First-principles data

MS1 run on Sc2ZnGeO6 (R-3, #148) (remark: doubtful) finished: hole mass (harmonic mean over directions) = 3.114 m_e
PET-OMAD-S (machine-learned potential) run on NbVMo2 (F-43m, #216) finished: longitudinal speed of sound in a polycrystal = 5.591 km/s, transverse speed of sound in a polycrystal = 2.527 km/s, elastic Debye temperature = 342.4 K
DSH run on MgO (Fm-3m) finished: theoretical band gap = 8.46 eV [expt.: band gap = 7.7 eV (direct, optical)]
HSE06 hybrid DFT run on WRu2Ir (Ama2, #40) finished: theoretical band gap = 0.00 eV
PET-MAD-S 1.6 (machine-learned potential) run on Ta2W4Ti (R-3m) finished: shear modulus (Hill average) = 75.01 GPa, Young's modulus (Hill average) = 198.8 GPa, elastic constant C11 = 294.8 GPa, elastic constant C12 = 141.5 GPa, elastic constant C13 = 131.6 GPa, elastic constant C33 = 305.1 GPa
DFT (PBEsol) run on K2PdSe2 (Cmc2_1, #36), at the lattice parameters of K2PdS2 finished: theoretical smallest direct gap = 1.357 eV
DFT (PBEsol) run on Ca2SnSe2S (Imm2, #44), +2.25% biaxial strain parallel to (001) finished: energy relative to the unstrained cell = 8.073 meV/atom, mean in-plane stress, positive in tension = 2.228 GPa
r2SCAN+D3(BJ) run on SnMo3S2Se6 (P3m1, #156) finished: volume = 21.0 Å³ per atom
r2SCAN meta-GGA run on RbScTe2 (R-3m, #166) finished: density = 4.652 g/cm³, mean distance to the nearest neighbour = 3.137 Å, lattice constant a = 4.338 Å, lattice constant c = 25.34 Å, mean distance from the Rb site to its 6 nearest neighbours = 3.623 Å
PET-MAD-S 1.6 (machine-learned potential) run on RbLi2CuSe2 (I4mm, #107) finished: lowest optical phonon at the zone centre (negative if imaginary) = 26.62 cm⁻¹
r2SCAN+SOC run on InAl4P5 (Cm, #8) finished: volume = 21.5 Å³ per atom
r2SCAN+SOC run on Cu2AuIn (P4/mmm, #123) finished: density of states within about 0.2 eV of the Fermi level = 0.253 states/eV per atom
DFT (PBEsol) run on tetragonal Cr2B finished: density of states within about 0.4 eV of the Fermi level = 0.821 states/eV per atom
BLYP run on HfAg2 (P4/nmm, #129) (remark: without LO-TO splitting) finished: top optical phonon = 154 cm⁻¹
HSE06 hybrid DFT run on VRh (Cmcm, #63) finished: energy of formation = -0.55 eV per atom
vdW-DF2 run on Ba3GeN (Pm-3m), on the lattice of Ba3SnN finished: density of states within about 0.2 eV of the Fermi level = 1.583 states/eV per atom
DFT (PBEsol) run on In2Ga2PSbAsN (Pm, #6) finished: longitudinal speed of sound in a polycrystal = 4.322 km/s, transverse speed of sound in a polycrystal = 2.231 km/s, elastic Debye temperature = 263.7 K
DFT (PBEsol) run on SrCoO6Cl (P312) finished: hole mass (harmonic mean over directions) = 4.785 m_e, shear modulus (Hill average) = 59.82 GPa, Young's modulus (Hill average) = 153.7 GPa, elastic constant C11 = 261.9 GPa, elastic constant C12 = 102.9 GPa
r2SCAN meta-GGA run on BaSb2B2O7 (R32, #155) finished: mean electron mass = 0.66 electron masses
r2SCAN meta-GGA run on MgSn5 (R32, #155) finished: volume = 25.9 Å³ per atom
DFT (PBEsol) run on MgCdO2 (Pmmn, #59) finished: theoretical band gap = 1.04 eV
PET-OMAD-S (machine-learned potential) run on GaAlS2Se (Cm, #8), -2.4% strain applied along the [010] axis finished: volume = 22.1 Å³ per atom
HSE06+D3(BJ) run on ScAlSb2S6 (R3m, #160) (remark: without LO-TO splitting) finished: top optical phonon = 398 cm⁻¹
DFT (PBEsol) run on MgHgZn2S4 (P-4m2, #115) finished: lowest optical phonon at the zone centre (negative if imaginary) = 35.40 cm⁻¹
HSE06 hybrid DFT run on Zr2SeS (Imma) finished: volume = 19.1 Å³ per atom
DFT (PBEsol) run on MgScNO (P4/mmm), -1.2% uniaxial strain along [001] finished: energy relative to the unstrained cell = 1.606 meV/atom, uniaxial stress, positive in tension = -3.938 GPa
MACE-MPA-0 (machine-learned potential) run on Be2Cd3Se5 (R3m, #160) finished: elastic constant C44 = 12.62 GPa, Poisson's ratio (Hill average) = 0.353, longitudinal speed of sound in a polycrystal = 3.859 km/s, transverse speed of sound in a polycrystal = 1.841 km/s, elastic Debye temperature = 212.1 K
r2SCAN meta-GGA run on Ca3Pt4Zn (I4/mmm, #139) finished: energy of formation = -0.74 eV per atom
DFT (PBEsol) run on CrMo2Fe6Si3 (Immm, #71) finished: net moment = 0.45 μB per atom
SevenNet-0 (machine-learned potential) run on Ni2SiO4 spinel, -0.8% biaxial strain parallel to (110) finished: energy relative to the unstrained cell = 1.150 meV/atom, mean in-plane stress, positive in tension = -2.429 GPa
MS-PBEl run on BaSrSe2O8 (R-3, #148) finished: mean electron mass = 0.60 electron masses
DFT (PBEsol) run on CaFeF6 (R-3, #148) finished: net moment = 0.50 μB per atom